Computed values

DFT-r2SCAN gives an O atom (bonded to 2 In, 1 Ga and 1 Zn; 3.39 Å from the defect) at interstitial H (charge -1; as a hydroxyl; nearest metals Zn at 2.6 Å, Ga at 2.7 Å, In at 2.7 Å, Zn at 2.8 Å and Ga at 2.8 Å) in glassy InGaZnO4 (remark: not checked against measurements; a learned potential made the glass; metals trap two of the electrons, and in HSE06 such forms are almost never as stable as charge +1; without the cell's charged background, about 0.2 eV higher per unit of positive charge; with the core hole its sign may differ) an O 1s XPS binding energy shift (initial-state approximation) referenced to the mean of all O sites in the defect-free film of 0.65 eV and an O 1s binding energy shift in the initial-state approximation, relative to the same atom without the defect of -0.12 eV.
DFT-r2SCAN gives an O atom (bonded to 4 In; to 3 In without the defect; 3.55 Å from the defect) at an O vacancy holding one H (charge +1; as H on metal; the missing O was bonded to 3 In; nearest metals In at 2.1 Å, In at 2.3 Å, In at 2.4 Å, In at 2.9 Å and Zn at 3.2 Å) in a-InGaZnO (In:Ga:Zn = 10:1:1) (remark: not checked against measurements; a learned potential made the glass; without the cell's charged background, about 0.2 eV higher per unit of positive charge; with the core hole its sign may differ) an O 1s XPS binding energy shift (initial-state approximation) referenced to the mean of all O sites in the defect-free film of 0.01 eV and an O 1s binding energy shift in the initial-state approximation, relative to the same atom without the defect of 0.13 eV.
rev-vdW-DF2 predicts that substitutional B at the Ta site 1.2 Å below the Si-terminated TaSi2(10-12) surface (B relaxes off the site) (remark: metastable, as the impurity lies over 1 eV lower away from the site) has a signed vertical distance of B above the clean slab's top atoms of -1.70 Å, a B off-centering distance of 1.11 Å, a nearest-neighbor B–Si distance of 2.01 Å, a nearest-neighbor B–Ta distance of 2.42 Å, a Bader effective charge of B of -0.94 e and a maximum host-atom displacement of 0.64 Å.
optB88-vdW//rev-vdW-DF2 gives *CH2CHCH → *CHCHCH + *H on the Al/Co-terminated CoAl(110) facet (remark: the same calculation in rev-vdW-DF2 missed its lab check) an intrinsic activation energy of the surface step, from the adsorbed reactant of 0.43 eV.
r²SCAN-D4//ωB97X-D3(BJ) predicts that the TaCl3(OAc)⁻ + Cl dissociation channel of electron attachment to an isolated TaCl4(OAc) molecule (remark: not checked against measurements; a ground state's spin is unsure) has an Eth (thermochemical, 0 K) of 2.60 eV.
optB88-vdW//rev-vdW-DF2 predicts that the reaction AlH2(CH3)* → AlH(CH3)* + H* on Al/Ni-terminated NiAl(110) (remark: the same calculation in rev-vdW-DF2 missed its lab check) has an intrinsic activation energy of the surface step, from the adsorbed reactant of 0.10 eV and a transition-state level on the energy profile, with the gas-phase reactant as zero of -1.97 eV.
rev-vdW-DF2 gives substitutional Zn on one Al site 1.1 Å below the Al-terminated Al3Ti(110) surface (remark: this method missed its lab check on pure metals) an E_f(Zn_Al) with respect to solid Zn and Al of 0.53 eV and a segregation energy relative to the equivalent site 4.0 Å below the surface (negative if this site is favored) of -0.03 eV.
DFT-r2SCAN gives P42/mnm SnO2 with [F_O] = 1.7×10²¹ cm⁻³ (3.12% of O sites) (periodic array of neutral dopants, at the undoped r2SCAN lattice, no spin-orbit coupling) (remark: the same calculation in HSE06 missed its lab check) a rigid-band blue shift of the absorption edge of the undoped host at the same electron density of 1.818 eV, an electron effective mass from the plasma frequency (undoped host, rigid bands, same n) of 0.454 m0 and an unscreened plasma energy of the undoped host in the rigid-band approximation at the same electron concentration of 2.29 eV.
PBE0-D3(BJ) gives the gas-phase reaction Si(OMe)3(Me-amd) → Si(OMe)2(Me-amd) + OMe (Me-amd: N,N'-dimethylacetamidinato) a reactant Si-O distance to the leaving group of 1.638 Å, an overall Wiberg-Mayer bond order between the leaving ligand and the rest of the complex of 0.74, a relaxed bond force constant k_relaxed for the bond that dissociates of 457 N/m, a q_Bader(leaving ligand) in the reactant of -0.82 e and a vertical bond dissociation energy, electronic energy only of 519 kJ mol⁻¹.
PBEsol + Boltzmann transport with a constant mean free path gives Heusler AlZrCu2 [Fm-3m] (r2SCAN structure) (remark: not checked against measurements) a transverse orbital magnetoresistance Δρ/ρ at Bλ = 100 T nm (averaged over three axes) of 0.19 %, a transverse orbital magnetoresistance Δρ/ρ at Bλ = 1000 T nm (averaged over three axes) of 11 %, a longitudinal orbital MR ratio [ρ(B) − ρ(0)]/ρ(0) at Bℓ = 100 T nm, three-axis mean of 0.27 % and a longitudinal orbital MR ratio [ρ(B) − ρ(0)]/ρ(0) at Bℓ = 1000 T nm, three-axis mean of 15 %.
r²SCAN+rVV10//rev-vdW-DF2 predicts that SiH2OCH(CH2N(CH3)2)(CH3)* → SiHOCH(CH2N(CH3)2)(CH3)* + H* on the Si-terminated NiSi2(111) surface (remark: the same calculation in rev-vdW-DF2 missed its lab check) has an intrinsic activation energy of the surface step, from the adsorbed reactant of 1.06 eV.
DFT-PBEsol predicts that a single carbon adatom on a bare GaN(10-10) surface (remark: not checked against measurements; the adatom is metastable, as it's lower once it enters or rearranges the surface) has an adatom adsorption energy, E_ads = E(slab+atom) − E(slab) − E(atom) of -5.350 eV.
ωB97M-V//ωB97X-D3(BJ) gives the gas-phase ligand exchange Sn(CH3)4 + AlH3 → SnH(CH3)3 + AlH2(CH3) (remark: not checked against measurements) a ΔH_rxn at 298 K of -20.0 kJ mol⁻¹, a Gibbs free energy of the products relative to the reactants at 100 °C and 1 bar of -31.8 kJ mol⁻¹, a Gibbs free energy of the products relative to the reactants at 200 °C and 1 bar of -34.9 kJ mol⁻¹, a Gibbs free energy of the products relative to the reactants at 300 °C and 1 bar of -38.1 kJ mol⁻¹ and a Gibbs free energy of the products relative to the reactants at 400 °C and 1 bar of -41.2 kJ mol⁻¹.
harmonic transition-state theory on RPBE//rev-vdW-DF2 gives the reaction SiH3Br* → SiH2Br* + H* on Si-terminated C49-TiSi2(021) (axes a < c < b) (remark: the saddle has no imaginary mode on a rigid slab) a log10 of the reverse rate coefficient in s⁻¹ per surface site at 300 °C, for unit coverages of the reacting species of 3.4 and a common logarithm of the reaction probability per molecule striking the surface from the gas at 300 °C of -7.6.
r²SCAN-D4//ωB97X-D3(BJ) predicts that the gas-phase dissociative ionization e⁻ + Al(tBu)3 → Al(tBu)2 + tBu⁺ + 2 e⁻ (remark: not checked against measurements) has an Eth (thermochemical, 0 K) of 9.21 eV.
r²SCAN+rVV10 gives the reaction Si-H + H2 → Si-H + H2 of one molecule with one Si-H bond in a-SiC:H with 42 at.% H (modeled as Si40C44H60) (at one 1.48 Å bond picked as typical, with the attacked Si bonded to H at 1.48, C at 1.85, C at 1.87 and C at 1.89 Å, and the leaving H to 1 Si, with the molecule beside it, before it reacts) (remark: the glass is a bond-switching model) a net charge on the attacked Si by Bader partitioning of 2.75 e, a QTAIM charge of the leaving H atom of -0.66 e, a q_Bader(attacking H of the molecule) of 0.00 e and a net atomic charge of the transferred H from Bader analysis of -0.01 e.
DFT-HSE06 gives TiN(111)/m-HfO2(001)/TiN(111) stack with an interstitial N (1.4 Å from the electrode's outer plane at interface 1, 6.3×10¹³ per cm²) (remark: one site in one model; only its sign was checked against measurements) a change in n-type Schottky barrier height, ΔSBH_n (positive with rising EWF) of -0.04 eV.
r²SCAN+rVV10 gives hydroxylated rutile SnO2(110), with 4.7 terminal OH and 4.7 bridging OH per nm², after adsorbing 3.1 HCl per nm² (1.29 nm² cell) (remark: from a provisional projection; sensitive to the slab's thickness) a bond-averaged Cl-Sn ICOHP for added Cl atoms with Sn coordination number 1 of -4.80 eV and an average covalent bond order ICOBI between Cl and Sn for newly added Cl bonded to 1 Sn of 0.63.
PBE0-D3(BJ) predicts that gaseous [V(NEtMe)4]2 (remark: a ground state's spin is unsure) has an electric dipole moment of 0.08 D, an energy of the highest-lying occupied molecular orbital of -5.58 eV, a computed HOMO–LUMO gap of 4.88 eV, a zero-point correction of 2322.5 kJ mol⁻¹, a molar entropy under standard conditions of pressure, 298 K of 1188 J/(mol K) and a harmonic frequency of the strongest IR band of 1020 cm-1.
transition-state theory with Eckart tunneling on ωB97M-V//ωB97X-D3(BJ) predicts that the gas-phase ligand exchange Cu(Me-amd) + Si2H6 → CuH + CH3NC(CH3)N(CH3)SiH2SiH3 (Me-amd: N,N'-dimethylacetamidinate) (remark: not checked against measurements; overstated, as the saddle lies below the reactants; the pair may be trapped as a complex) has a log10 of the high-pressure-limit rate constant (cm³ molecule⁻¹ s⁻¹) at 100 °C of -9.6, a log10 of the high-pressure-limit rate constant (cm³ molecule⁻¹ s⁻¹) at 200 °C of -9.9, a log10 of the high-pressure-limit rate constant (cm³ molecule⁻¹ s⁻¹) at 300 °C of -10.7 and a log10 of the high-pressure-limit rate constant (cm³ molecule⁻¹ s⁻¹) at 400 °C of -11.5.
r²SCAN+rVV10 predicts that magnesium and silicon co-doped AlN, hexagonal BN-like polymorph with planarity enforced, 8.33% and 8.33% of cation sites respectively (stress-free, one quasi-random Al40Mg4Si4N48 cell) (remark: the same calculation in HSE06 missed its lab check) has a computed electronic band gap (counting any defect levels) of 3.7 eV.
r²SCAN+rVV10 gives a free-standing Hf0.5Zr0.5O2 slab (parent phase: polar orthorhombic Pca21, orientation: (011), cation layers: 8) (polar axis c, Hf and Zr in alternate planes, with 4 H2O taken up on each face per 37 Å² cell) (remark: not checked against measurements; some molecules are loosely bound and turn easily; sensitive to the arrangement of H) a vacuum level of the positively polarized surface relative to the negatively polarized surface of -1.88 eV.
transition-state theory on rev-vdW-DF2//r²SCAN+rVV10 gives the reaction SiH4(g) → SiH3* + H* (dissociative adsorption) at the two atoms of the upper terrace's last dimer (bare Si and bare Si) on otherwise hydrogen-covered silicon (001)-(2×1) surface with SB steps in the rebonded configuration (4.73 nm² cell) (remark: r2SCAN+rVV10 missed its lab check on barriers) a log₁₀ of the rate of crossing the barrier from the gas, per free site, in s⁻¹, at p = 1 Torr and T = 400 °C of 2.0, a log₁₀ of the rate of crossing the barrier from the gas, per free site, in s⁻¹, at p = 1 Torr and T = 600 °C of 2.2, a log₁₀ of the rate of crossing the barrier from the gas, per free site, in s⁻¹, at p = 1 Torr and T = 800 °C of 2.4, a log₁₀ of the rate of crossing the barrier from the gas, per free site, in s⁻¹, at p = 1 Torr and T = 1000 °C of 2.6 and a log10 of the rate constant in s⁻¹ from the adsorbed state at 400 °C of 8.9.
DFT-r2SCAN predicts that an O atom (bonded to 2 In and 1 Ga; 2.94 Å from the defect) at interstitial H (charge -1; as H on metal; nearest metals In at 1.9 Å, In at 2.0 Å, Zn at 2.8 Å, In at 2.9 Å and Ga at 3.2 Å) in a-InGaZnO (In:Ga:Zn = 1:4:1) (remark: not checked against measurements; a learned potential made the glass; usually not the lowest form at this charge; without the cell's charged background, about 0.2 eV higher per unit of positive charge; with the core hole its sign may differ) has an O 1s XPS binding energy shift (initial-state approximation) referenced to the mean of all O sites in the defect-free film of -0.71 eV and an O 1s binding energy shift in the initial-state approximation, relative to the same atom without the defect of -0.38 eV.